Calculated properties

With r²SCAN+rVV10, we obtain for a surface Si atom (bonded to H and 3 N; 0.5 Å above the adsorbate-free surface's top heavy atom) beside reacted SiH4 (split into SiH3 (on N) and H (on Si)) on bare (10$\bar{1}$0) face of beta-Si$_3$N$_4$ (0.76 nm⁻² coverage) (remark: other products may be lower) a bond length Si-H of 1.47 Å, a shortest bond length Si-N of 1.71 Å and a longest bond length Si-N of 1.74 Å.

Calculations on a Si atom (bonded to H and 3 Cl, and to O of the surface) of intact adsorbed SiHCl3 on bare MgO (100) substrate (0.71 nm⁻² coverage) with r²SCAN+rVV10 (remark: a bond of the surface opens) yield a bond length Si-H of 1.47 Å, a shortest bond length Si-Cl of 2.11 Å, a longest bond length Si-Cl of 2.29 Å, a bond length Si-O (to the surface) of 1.66 Å and a height above the adsorbate-free surface's top heavy atom of 2.3 Å.

With r²SCAN+rVV10, we obtain for a Si atom (in H2ISi; bonded to 2 H and I, and to O of the surface) of reacted SiH2I2 (split into H2ISi (on O) and I (on Ti)) on anatase TiO$_2$(001) hydroxylated to 4.7 terminal OH groups/nm² (0.78 nm⁻² coverage) (remark: the real surface's full reconstruction is left out; other products may be lower) a bond length Si-H of 1.47 Å, a bond length Si-I of 2.54 Å, a bond length Si-O (to the surface) of 1.61 Å and a height above the adsorbate-free surface's top heavy atom of 1.8 Å.